DFT results

* cubic MgO (Fm-3m), Ti replacing Mg paired with a vacancy on the O sublattice, charge +1, spin 1/2, about C2v symmetry, nucleus: O with 1 Ti at 2.01 Å and 5 Mg at 2.14 to 2.22 Å, 2.01 Å from the atom with the most spin, mean of 2 alike: HSE06 isotropic ¹⁷O hyperfine constant A_iso 3.21 MHz, ¹⁷O dipolar hyperfine coupling T (A∥ = a_iso + 2T) -0.43 MHz, CQ(¹⁷O) -0.42 MHz, η_EFG 0.15, Voronoi spin population of the atom -0.006 electrons, net s-electron spin within the atom's projector augmented-wave sphere -0.001 electrons
* monoclinic ZrO2 (P21/c), Co on Zr's site, charge -1, spin 2, about C1 symmetry, nucleus: O with 1 Co at 1.89 Å and 2 Zr at 2.06 to 2.16 Å, 1.89 Å from the atom with the most spin: r2SCAN on HSE06 geometries (remark: in a test radical the isotropic part was over 25% off the all-electron value) isotropic ¹⁷O hyperfine constant A_iso -21.6 MHz, ¹⁷O dipolar hyperfine coupling T (A∥ = a_iso + 2T) -3.99 MHz
* anatase TiO2 (I41/amd), Al replacing Ti paired with N replacing O, charge +1, spin 1/2, about Cs symmetry, nucleus: O with 3 Ti at 1.92 to 1.99 Å, 3.68 Å from the atom with the most spin, mean of 2 alike: DD-PBE0 on HSE06 geometries isotropic ¹⁷O hyperfine constant A_iso -2.18 MHz, ¹⁷O dipolar hyperfine coupling T (A∥ = a_iso + 2T) -1.14 MHz, CQ(¹⁷O) -1.11 MHz, Voronoi spin population of the atom 0.006 electrons
* corundum (Al2O3), Ca replacing Al paired with interstitial H, charge +2, spin 1, about C1 symmetry, nucleus: O with 3 Al at 1.87 to 1.97 Å, 1 O at 2.14 Å and 1 Ca at 2.16 Å, 5.79 Å from the atom with the most spin: PBEsol on HSE06 geometries isotropic ¹⁷O hyperfine constant A_iso -21.3 MHz, ¹⁷O dipolar hyperfine coupling T (A∥ = a_iso + 2T) -30.4 MHz, CQ(¹⁷O) -5.12 MHz, Voronoi spin population of the atom 0.379 electrons
* hafnon (HfSiO4), Si antisite on the Hf site paired with a Si antisite on the Hf site, charge -1, spin 1/2, about C1 symmetry, nucleus: O with 2 Si at 1.60 to 1.63 Å, 2.75 Å from the atom with the most spin: DD-PBE0 on HSE06 geometries (remark: this charge is never the stable one) isotropic ¹⁷O hyperfine constant A_iso -68.0 MHz, ¹⁷O dipolar hyperfine coupling T (A∥ = a_iso + 2T) -6.58 MHz, CQ(¹⁷O) -5.45 MHz, Voronoi spin population of the atom 0.059 electrons
* cubic Y2O3 (Ia-3), Al on Y's site next to interstitial O, charge +1, spin 1/2, on the Y site with 6 O at a mean 2.28 Å, about C1 symmetry, nucleus: O with 1 O at 1.44 Å and 3 Y at 2.24 to 2.37 Å, 3.42 Å from the atom with the most spin: PBEsol on HSE06 geometries (remark: this charge is never the stable one) isotropic ¹⁷O hyperfine constant A_iso -2.78 MHz, ¹⁷O dipolar hyperfine coupling T (A∥ = a_iso + 2T) -15.6 MHz, CQ(¹⁷O) -16.6 MHz, Voronoi spin population of the atom 0.088 electrons
* monoclinic HfO2, Os replacing Hf, charge -3, spin 1/2, about C1 symmetry, nucleus: O with 1 Os at 1.97 Å and 2 Hf at 1.98 to 2.10 Å, 1.97 Å from the atom with the most spin: PBEsol on HSE06 geometries (remark: this charge is never the stable one) isotropic ¹⁷O hyperfine constant A_iso -1.54 MHz, ¹⁷O dipolar hyperfine coupling T (A∥ = a_iso + 2T) -11.9 MHz, CQ(¹⁷O) -2.19 MHz, Voronoi spin population of the atom 0.087 electrons
* α-quartz SiO2, Ag replacing Si, charge +1, spin 1, about C1 symmetry, nucleus: O with 1 Si at 1.63 Å and 1 Ag at 1.89 Å, 2.88 Å from the atom with the most spin: HSE06 (remark: a lower, rearranged state exists; may be spin-contaminated) isotropic ¹⁷O hyperfine constant A_iso 4.20 MHz, ¹⁷O dipolar hyperfine coupling T (A∥ = a_iso + 2T) 23.7 MHz, CQ(¹⁷O) -9.10 MHz, η_EFG 0.57, Voronoi spin population of the atom -0.255 electrons, net s-electron spin within the atom's projector augmented-wave sphere -0.003 electrons
* alpha-quartz GeO2 (P3121), Y replacing Ge paired with interstitial H, charge +1, spin 1/2, about C1 symmetry, nucleus: O with 1 Ge at 1.70 Å and 1 Y at 2.06 Å, 3.0 Å from the atom with the most spin: r2SCAN on HSE06 geometries (remark: a lower, rearranged state exists; in a test radical the isotropic part was over 25% off the all-electron value) isotropic ¹⁷O hyperfine constant A_iso -8.10 MHz, ¹⁷O dipolar hyperfine coupling T (A∥ = a_iso + 2T) -6.25 MHz
* wurtzite ZnO (P63mc), Mn replacing Zn, charge 0, spin 5/2, about C3v symmetry, nucleus: O with 4 Zn at 1.97 to 1.99 Å, 3.21 Å from the atom with the most spin: r2SCAN on HSE06 geometries (remark: in a test radical the isotropic part was over 25% off the all-electron value) isotropic ¹⁷O hyperfine constant A_iso -0.76 MHz, ¹⁷O dipolar hyperfine coupling T (A∥ = a_iso + 2T) -0.40 MHz
* HfZrO4 (Pc), Co replacing Hf, polar orthorhombic phase, Hf and Zr in alternate (001) planes, charge -2, spin 3/2, about C1 symmetry, nucleus: O with 1 Zr at 2.05 Å, 1 Hf at 2.07 Å and 1 Co at 2.08 Å, 2.08 Å from the atom with the most spin: PBEsol on HSE06 geometries isotropic ¹⁷O hyperfine constant A_iso -12.8 MHz, ¹⁷O dipolar hyperfine coupling T (A∥ = a_iso + 2T) -2.74 MHz, CQ(¹⁷O) 1.75 MHz, Voronoi spin population of the atom 0.055 electrons
* β-Ga2O3 (C2/m), Fe on Ga's site next to Mg on Ga's site, charge +1, spin 3/2, on the Ga site with 6 O at a mean 2.00 Å and the Ga site with 6 O at a mean 2.00 Å, about C1 symmetry, nucleus: O with 1 Fe at 1.91 Å, 2 Ga at 1.91 to 2.07 Å and 1 Mg at 2.20 Å, 1.91 Å from the atom with the most spin: PBEsol on HSE06 geometries (remark: the ground state is unsure) isotropic ¹⁷O hyperfine constant A_iso -1.75 MHz, ¹⁷O dipolar hyperfine coupling T (A∥ = a_iso + 2T) 2.92 MHz, CQ(¹⁷O) -4.99 MHz, Voronoi spin population of the atom 0.046 electrons
* c-In2O3, Hf replacing In paired with Mg replacing In, charge +1, spin 1/2, on the In site with 6 O at a mean 2.18 Å and the In site with 6 O at a mean 2.19 Å, about C1 symmetry, nucleus: O with 1 Mg at 2.18 Å and 2 In at 2.19 to 2.29 Å, with the most spin: DD-PBE0 on HSE06 geometries isotropic ¹⁷O hyperfine constant A_iso -41.7 MHz, ¹⁷O dipolar hyperfine coupling T (A∥ = a_iso + 2T) -116 MHz, CQ(¹⁷O) -13.6 MHz, Voronoi spin population of the atom 0.774 electrons